Task: estimate the DFT-r2SCAN result for Ba2MgO3 (space group C2/c).
Answer: principal component of the electric field gradient at the magnesium site 0.82 ×10²¹ V/m², EFG asymmetry (Mg) 0.82, absolute value of eQV_zz/h at the magnesium nucleus 3.94 MHz and position of the highest-frequency peak in the magnesium NQR spectrum 1.07 MHz

Q: What does r2SCAN+rVV10 give for SnGe2F6 (space group C2/c)?
A: The principal component of the electric field gradient at the tin site is -13.5 ×10²¹ V/m², the EFG asymmetry (Sn) is 0.78, the principal component of the electric field gradient at the germanium site is -19.3 ×10²¹ V/m², the EFG asymmetry (Ge) is 0.43, the absolute value of eQV_zz/h at the germanium nucleus is 91.4 MHz and the position of the highest-frequency peak in the germanium NQR spectrum is 15.0 MHz.

Q: What does DFT-r2SCAN give for Ag2GeP2 (space group I-42d)?
A: The principal component of the electric field gradient at the phosphorus site is -4.94 ×10²¹ V/m² and the EFG asymmetry (P) is 0.86.

Q: What does DFT-r2SCAN give for ordered Hf0.75Zr0.25Pt (space group Pm)?
A: The principal component of the electric field gradient at the zirconium site is -6.25 ×10²¹ V/m², the EFG asymmetry (Zr) is 0.97, the absolute value of eQV_zz/h at the zirconium nucleus is 26.6 MHz and the position of the highest-frequency peak in the zirconium NQR spectrum is 7.07 MHz.

Task: estimate the DFT-r2SCAN result for Mn2Rh6B (space group Fm-3m).
Answer: principal component of the electric field gradient at the manganese site -0.64 ×10²¹ V/m², EFG asymmetry (Mn) 0.00, absolute value of eQV_zz/h at the manganese nucleus 5.08 MHz, position of the highest-frequency peak in the manganese NQR spectrum 1.52 MHz, principal component of the electric field gradient at the rhodium site -2.65 ×10²¹ V/m² and EFG asymmetry (Rh) 0.00

Task: estimate the DFT-r2SCAN result for Pb2As3O6Br (space group P21/m).
Answer: principal component of the electric field gradient at the bromine site -5.62 ×10²¹ V/m², EFG asymmetry (Br) 0.09, absolute value of eQV_zz/h at the bromine nucleus 41.9 MHz and position of the highest-frequency peak in the bromine NQR spectrum 21.0 MHz

Task: estimate the r2SCAN+rVV10 result for AgAlGeSe4 (space group I-4).
Answer: principal component of the electric field gradient at the silver site 3.53 ×10²¹ V/m², EFG asymmetry (Ag) 0.00, principal component of the electric field gradient at the aluminum site -0.108 ×10²¹ V/m², EFG asymmetry (Al) 0.00, absolute value of eQV_zz/h at the aluminum nucleus 0.384 MHz and position of the highest-frequency peak in the aluminum NQR spectrum 0.115 MHz

Q: What does r2SCAN+rVV10 give for C14H14CdN4S2 (space group P21/c)?
A: The principal component of the electric field gradient at the cadmium site is 8.16 ×10²¹ V/m², the EFG asymmetry (Cd) is 0.43, the principal component of the electric field gradient at the sulfur site is 20.8 ×10²¹ V/m², the EFG asymmetry (S) is 0.21, the absolute value of eQV_zz/h at the sulfur nucleus is 34.9 MHz and the position of the highest-frequency peak in the sulfur NQR spectrum is 17.6 MHz.